## the gas-phase dissociation MgCp2(OH2) → MgCp2 + H2O
PBE0-D3(BJ)//ωB97X-D3(BJ) results
remark: not checked against measurements
bond dissociation energy at 0 K: 0.22 eV

## the gas-phase dissociation W(CO)5(PMe3) → W(CO)4(PMe3) + CO
ωB97M-V//ωB97X-D3(BJ) results
remark: not checked against measurements
bond dissociation energy at 0 K: 1.93 eV

## the gas-phase dissociation Al(OH)(Me-amd)2 → Al(OH)(Me-amd) + Me-amd, Me-amd: N,N'-dimethylacetamidinato
PBE0-D3(BJ)//ωB97X-D3(BJ) results
remark: not checked against measurements
bond dissociation energy at 0 K: 4.56 eV

## gas-phase dissociation GaCp3 → GaCp2 + Cp
ωB97M-V//ωB97X-D3(BJ) results
remark: not checked against measurements
bond dissociation energy at 0 K: 2.52 eV

## gas-phase dissociation WO2(OtBu)2 → WO2(OtBu) + OtBu
r2SCAN-D4//ωB97X-D3(BJ) results
remark: not checked against measurements
bond dissociation energy at 0 K: 4.76 eV

## the gas-phase dissociation La(OEt)3 → La(OEt)2 + OEt
r2SCAN-D4//ωB97X-D3(BJ) results
remark: not checked against measurements; a structure keeps a stray imaginary mode
bond dissociation energy at 0 K: 4.33 eV

## the gas-phase dissociation V(NtBu)H3 → VH3 + NtBu
PBE0-D3(BJ)//ωB97X-D3(BJ) results
remark: not checked against measurements; the double hybrid and the other functionals disagree
bond dissociation energy at 0 K: 3.95 eV

## gas-phase dissociation LaEt3 → LaEt2 + C2H5
PBE0-D3(BJ)//ωB97X-D3(BJ) results
remark: not checked against measurements
bond dissociation energy at 0 K: 2.61 eV